First-principles data

MgCuSb (magnesium copper antimonide) (F-43m)
functional: DFT-HSE06
theoretical lowest direct bandgap: 1.70 eV

La4H11 (lanthanum hydride) (I4/mmm)
functional: r2SCAN+rVV10
transport spin polarization (negative if minority spins dominate): 0.0 %
square root of the Fermi-surface average of v_F²: 2.89 10⁵ m/s
smallest unscreened plasma frequency for any polarisation direction: 2.09 eV
resistivity × mean free path (ρλ): 33.6 10⁻¹⁶ Ω m²
ρλ figure of merit along the optimum axis: 31.5 10⁻¹⁶ Ω m²
resistivity × electron MFP, worst axis: 38.8 10⁻¹⁶ Ω m²

MgUB2O7 (Pbcm)
functional: DFT-r2SCAN
optical dielectric constant: 3.02
min. optical phonon freq.: 34 cm^-1
highest zone-centre vibrational frequency including the LO shift: 1518 cm^-1
inverse effective dielectric constant (1/ε_∞ − 1/ε_0): 0.185

Li15Cu8Si8 (lithium copper silicide) (R3m)
functional: r2SCAN, for the best-conducting or the mean polarisation
remark: above a zero of ε1 at 2.24 eV that is too damped to count
lowest plasmon energy for the electric field along the most conductive direction or averaged over directions: 15.74 eV

rhombohedral PbZrO3 (R3c)
functional: DFT-PBEsol
total magnetic moment per atom: 0.00 Bohr magnetons per atom

Y(CO3)F (P-62c)
functional: G0W0 with spin-orbit coupling
theoretical electronic band gap: 8.11 eV

NaCo2AuO4 (sodium cobalt gold oxide) (P-6m2), temperature: 300
functional: Boltzmann equation in PET-MAD (on a structure that the potential relaxed and DFT didn't)
isotropic average of the lattice thermal conductivity κ_l at 300 K from MLP-based BTE calculations: 41.00 W m-1 K-1
κ_L along the highest-κ_L direction (BTE, MLIP, 300 K): 58.20 W m-1 K-1
κ_L along the lowest-κ direction at 300 K (MLIP, BTE): 6.60 W m-1 K-1
κ_L,max/κ_L,min at 300 K (MLIP, BTE): 8.85
orientation-averaged phonon thermal conductivity at 300 K excluding phonon-isotope scattering (BTE with MLIP force constants): 41.00 W m-1 K-1
average phonon linewidth-to-frequency ratio at 300 K from the Boltzmann transport equation with a machine-learned interatomic potential: 0.7 %

CuTeS (P2_13)
functional: DFT-r2SCAN
formation energy per atom: -0.05 eV atom⁻¹